First-principles data

compound & space group & method & result \\
\hline
tetragonal Ba2 Mg1 Pt4 Sn3 & P-4m2 & r²SCAN & mass density 9.94 g/cm³ \\
orthorhombic Cl4 In2 Pb1 & Pbam & r2SCAN+rVV10 shifted to the HSE06 gap & static refractive index n(0) 2.14; ion-clamped dielectric constant 4.57; index of refraction at 589 nm 2.26; long-wavelength birefringence 0.051; 589 nm birefringence 0.081; Abbe value 11 \\
monoclinic Ag5 Al1 Zn6 & C2/m & r²SCAN & avg. Bader charge (Ag) -0.30 e; avg. Bader charge (Zn) 0.09 e; avg. Bader charge (Al) 0.95 e \\
orthorhombic As1 Ca1 Pd2 & Pnma & r²SCAN & interband contribution to ε$_{2}$ at 3 eV 12; interband contribution to ε$_{2}$ at 5 eV 5.9 \\
tetragonal Ca1 Co1 Ge2 Pt1 & I-4m2 & r²SCAN & formation energy per atom -0.62 eV atom⁻¹ \\
orthorhombic Ga1 Mn2 Ru3 & Cmmm & r²SCAN & stiffness coefficient c$_{11}$ 393 GPa; stiffness coefficient c$_{12}$ 81.4 GPa; stiffness coefficient c$_{13}$ 168 GPa; stiffness coefficient c$_{22}$ 392 GPa; stiffness coefficient c$_{23}$ 166 GPa; stiffness coefficient c$_{33}$ 306 GPa \\
monoclinic C$_{16}$H$_{20}$BrN & P2$_{1}$ & r2SCAN+rVV10 & Br quadrupolar coupling constant C$_{Q}$ (absolute value) 544 MHz; highest NQR transition frequency for Br 272 MHz \\
Ti2W3As4 & Cm & r²SCAN & avg. Bader charge (Ti) 1.25 e; avg. Bader charge (W) 0.37 e; avg. Bader charge (As) -0.90 e \\
Ru2ZnP & Cmcm & r²SCAN & intensity reflection coefficient at 450 nm 44 %; intensity reflection coefficient at 550 nm 45 %; intensity reflection coefficient at 633 nm 47 %; intensity reflection coefficient at 650 nm 47 % \\
orthorhombic Ba4 Fe1 Ir2 O10 & Cmc2$_{1}$ & r2SCAN+U & Fe magnetic moment 3.73 μ_B \\
orthorhombic stannic fluoride & Cmmm & r2SCAN+rVV10 & stiffness coefficient c$_{44}$ 36.2 GPa; stiffness coefficient c$_{55}$ 30.1 GPa; stiffness coefficient c$_{66}$ 14.9 GPa \\
orthorhombic B1 Cs1 Na2 O3 & Pmmn & r²SCAN & effective mass of holes in the a direction 1.4 m_0; hole effective mass along c 12 m_0; hole effective mass along b 21 m_0 \\